compound & space group & system & theory & result \\
\hline
monoclinic Ni$_2$Ge$_3$O$_8$ & #12 & at 600 K & r²SCAN+U & κ$_{lat}$ 8.4 W m⁻¹ K⁻¹; κ$_{lat}$ without phonon-isotope scattering 8.5 W m⁻¹ K⁻¹; lattice thermal conductivity including grain-boundary scattering (100 nm grains) 5.6 W m⁻¹ K⁻¹; thermal diffusivity of the lattice 2.3 mm²/s; isochoric heat capacity Cv 3.69 MJ/(m³ K); heat-capacity-weighted anharmonic linewidth (% of frequency) 3.1 \\
orthorhombic MnSc$_2$TeO$_8$ & #65 & at 300 K & r²SCAN+U & lattice thermal conductivity (κ$_l$) along [100] 22 W m⁻¹ K⁻¹; lattice contribution to the b-axis thermal conductivity 15 W m⁻¹ K⁻¹; lattice thermal conductivity along the c axis 28 W m⁻¹ K⁻¹ \\
tetragonal Ag$_2$ScGaS$_4$ & #82 & at 300 K & r²SCAN & κ$_{lat}$ 0.63 W m⁻¹ K⁻¹; κ$_{lat}$ without phonon-isotope scattering 0.64 W m⁻¹ K⁻¹; lattice thermal conductivity including grain-boundary scattering (100 nm grains) 0.55 W m⁻¹ K⁻¹; thermal diffusivity of the lattice 0.38 mm²/s; isochoric heat capacity Cv 1.65 MJ/(m³ K); heat-capacity-weighted anharmonic linewidth (% of frequency) 5.5 \\
antiferroelectric orthorhombic lead hafnium oxide & - & at 300 K & r²SCAN & lattice thermal conductivity (κ$_l$) along [100] 1.0 W m⁻¹ K⁻¹; lattice contribution to the b-axis thermal conductivity 1.2 W m⁻¹ K⁻¹; lattice thermal conductivity along the c axis 1.2 W m⁻¹ K⁻¹ \\